DFT results

CeH6La in R-3m ((11-20) in-plane biaxial strain of +3%, no out-of-plane cell relaxation) was studied in PBE (remark: doubtful), where its electronic density of states near the Fermi level (within about 0.2 eV) equals 0.896 states/eV per atom.
B6La in Pm-3m (uniaxial [001] strain of +0.75%) was studied in SCAN, where its electronic density of states near the Fermi level (within about 0.2 eV) equals 0.125 states/eV per atom, its strain energy equals 0.816 meV/atom and its stress along the uniaxial loading direction (positive for tension) equals 3.641 GPa.
Within r2SCAN, CoGe2Pt3Si2 in Pm is found to have an electronic density of states near the Fermi level (within about 0.2 eV) of 0.281 states/eV per atom.
Within LAK, B4HfTi in P6/mmm (uniaxial [0001] strain of +3.6%) is found to have an electronic density of states near the Fermi level (within about 0.2 eV) of 0.111 states/eV per atom, a strain energy of 16.02 meV/atom and a stress along the uniaxial loading direction (positive for tension) of 14.81 GPa.
Within PBEsol, C3Ge5Si2 in Cm is found to have an electronic density of states near the Fermi level (within about 0.2 eV) of 0.287 states/eV per atom.
Hf2N3Ti in I4/mmm was studied in PBE (remark: doubtful), where its electronic density of states near the Fermi level (within about 0.2 eV) equals 0.351 states/eV per atom.
Within PBEsol, RuTi in Pm-3m (keeping the RuAl lattice) is found to have an electronic density of states near the Fermi level (within about 0.2 eV) of 0.253 states/eV per atom and a Fermi-surface average of vF of 7.899 10⁵ m/s.
Within PBEsol, In3Li in Pm-3m (keeping the YIn3 lattice) (remark: doubtful) is found to have an electronic density of states near the Fermi level (within about 0.2 eV) of 0.483 states/eV per atom and a Fermi-surface average of vF of 10.10 10⁵ m/s.